WMoSe4 (P-6m2, #187)
functional: rev-vdW-DF2
mean atomic volume: 20.6 A^3/atom

LaB3O6 (C2)
functional: r2SCAN
D_calc: 4.35 g/cm³
decomposition energy (negative if stable): 59 meV/atom
cohesive energy per atom: 6.88 eV per atom
expt.: LaB3O6 (C2/c): density 4.2 g/cm³ (single crystal, X-ray density, X-ray diffraction)

NbMo3N (P4/nmm, #129)
functional: r2SCAN
E_f: -0.53 eV per atom

TiOF (P4/mmm)
functional: r2SCAN
mean atomic volume: 10.7 A^3/atom

RuVO4 (I41md, #109)
functional: r2SCAN
E_f: -1.90 eV per atom

LiAg11Au4 (I4/mmm, #139)
functional: r2SCAN
E_f: -0.10 eV per atom

TiGe7O16 (Cmmm, #65)
functional: HSE06
calculated band gap with SOC: 3.24 eV

KBe4AlAs2P2 (I-4m2), temperature: 300
functional: Boltzmann equation in PET-MAD, on a structure that the potential relaxed and DFT didn't
directionally averaged lattice contribution to the thermal conductivity at 300 K (MLFF + BTE): 5.70 W m⁻¹ K⁻¹
lattice thermal conductivity along the most conductive direction at 300 K from the Boltzmann transport equation with a machine-learned potential: 7.76 W m⁻¹ K⁻¹
min. principal κL (300 K, BTE, MLIP): 1.57 W m⁻¹ K⁻¹
κL,max/κL,min at 300 K (MLIP, BTE): 4.93
average isotopically pure lattice thermal conductivity at 300 K (BTE, machine-learning potential): 5.74 W m⁻¹ K⁻¹
mean relative phonon linewidth at 300 K (BTE, machine-learning potential): 4.82 %

Cu2SCl (P-4m2, #115)
functional: r2SCAN, for the best-conducting or the mean polarisation
lowest plasmon energy ħω_p (highest-conductivity or averaged polarization): 1.98 eV

Ca7Sn2Bi2 (R-3m), temperature: 900, bands: hse06, doping: 19
functional: r2SCAN's bands fitted to HSE06's (with spin-orbit coupling)
bandgap of the input band structure (HSE06 with spin-orbit coupling, negative if the bands overlap): 0.93 eV

Ti2SiN (P63/mmc)
functional: r2SCAN
D_calc: 4.68 g/cm³
decomposition energy (negative if stable): 59 meV/atom
cohesive energy per atom: 6.02 eV per atom
total density of states (TDOS) at EF: 0.32 per eV per atom

PtZrO4 (Cmmm)
functional: HSE06
calculated band-gap energy: 2.07 eV